Simulation summary

Task: estimate the r2SCAN+rVV10 result for the band of the bend of OH bonded to Si (mixed with the Si-O stretch of OH bonded to Si; motion of the slab's own bonds; the 3rd highest in wavenumber of 3 such; 2 modes per cell) at the reacting site before the step Hf-O-H* + HfCl4 → Hf-O-HfCl3* + HCl (earlier: HfCl4 binds at O-H and loses Cl as HCl, then H2O replaces the grafted group's Cl with OH, releasing HCl (three times)) on alpha-cristobalite SiO<sub>2</sub> (101) surface carrying 4.9 × 10¹⁴ single silanols/cm² (1.6 nm² cell).
Answer: share of the named motion in the band 52 %

Q: What does r2SCAN+rVV10 give for the band of the symmetric Hf-O stretch of OH bonded to two Hf (mixed with the symmetric Hf-O stretch of O bonded to two Hf; 3 modes per cell) at the reacting site before the step (O)2HfCl2* + H2O → (O)2HfCl(OH)* + HCl (earlier: HfCl4 binds at O-H and loses Cl as HCl, then the grafted group loses Cl as HCl to another O-H) on hydroxylated m-HfO<sub>2</sub>(-111) surface (OH coverage: 2.3 nm⁻² terminal, 2.3 nm⁻² bridging) (1.3 nm² cell) (remark: less sure, as it couples to atoms that were held)?
A: The share of the named motion in the band is 66 %.

Q: What does r2SCAN+rVV10 give for the band of the umbrella of CH3 bonded to C (mixed with the wag of CH2 bonded to C and N; 3 modes per cell) at the reacting site after the step N-H* + Hf(NEtMe)4 → N-Hf(NEtMe)3* + HNEtMe on Si(100)-(2×1), with one NH2 and one H on each dimer, and every NH2 on the same side of the row (1.2 nm² cell) (remark: the product may have lower forms)?
A: The share of the named motion in the band is 69 %.

Task: estimate the r2SCAN+rVV10 result for the band of the torsion of OH bonded to Ti (mixed with the bend of OH bonded to Ti; the higher in wavenumber of 2 such; one mode per cell) on hydroxylated anatase TiO2(001), with 4.7 terminal OH per nm² (1.3 nm² cell) (remark: the real surface's full reconstruction is left out).
Answer: share of the named motion in the band 56 %

Q: What does r2SCAN+rVV10 give for the band of the antisymmetric deformation of CH3 bonded to N (mixed with the umbrella of CH3 bonded to N; 4 modes per cell) at the reacting site after the step SiMe3(NMe2) → SiMe3* + NMe2* on W(110) with a (2×1) half-layer of O in threefold hollows (1.1 nm² cell) (remark: the product may have lower forms)?
A: The share of the named motion in the band is 68 %.

Task: estimate the r2SCAN+rVV10 result for the band of the umbrella of CH3 bonded to two Ru (mixed with the antisymmetric deformation of CH3 bonded to two Ru; one mode per cell) at the reacting site after the step AlMe3 → AlMe2* + Me* on uncovered (0001) face of ruthenium (1.0 nm² cell) (remark: the product may have lower forms).
Answer: share of the named motion in the band 72 %

Task: estimate the r2SCAN+rVV10 result for the band of the wag of NH2 bonded to Hf and Si (mixed with the twist of NH2 bonded to Hf and Si; the higher in wavenumber of 2 such; one mode per cell) at the reacting site before the step N-HfCl(NH2)2* + NH3 → N-Hf(NH2)3* + HCl (earlier: HfCl4 binds at N-H and loses Cl as HCl, then NH3 replaces the grafted group's Cl with NH2, releasing HCl (twice)) on (0001) surface of β-Si<sub>3</sub>N<sub>4</sub> bearing 6.0 NH<sub>2</sub> and 6.0 NH per square nanometer (1.5 nm² cell).
Answer: share of the named motion in the band 57 %

Q: What does r2SCAN+rVV10 give for the band of the skeletal bend at CH bonded to two C and Ir (the 4th highest in wavenumber of 4 such; 2 modes per cell) at the reacting site after the step RuCp2 → Ru(C5H5)* + C5H5* on Ir(111) surface with a (2×2) overlayer of O in fcc hollows at 0.25 ML coverage (1.0 nm² cell) (remark: the product may have lower forms)?
A: The share of the named motion in the band is 52 %.

Q: What does r2SCAN+rVV10 give for the band of the bend of OH bonded to two Al (the 3rd highest in wavenumber of 3 such; 2 modes per cell) at the reacting site after the step Ru(dmbd)(CO)3 → Ru(dmbd)(CO)2* + CO (dmbd = 2,3-dimethylbutadiene) on OH-terminated α-Al<sub>2</sub>O<sub>3</sub>(0001) with 15.3 bridging OH nm⁻² (1.4 nm² cell) (remark: the product may have lower forms; less sure, as it couples to atoms that were held)?
A: The share of the named motion in the band is 77 %.

Q: What does r2SCAN+rVV10 give for the band of the rock of CH3 bonded to N (the highest in wavenumber of 4 such; one mode per cell) at the reacting site after the step SiMe3(NMe2) → SiMe3* + NMe2* on bare Cu(100) (1.0 nm² cell) (remark: the product may have lower forms)?
A: The share of the named motion in the band is 77 %.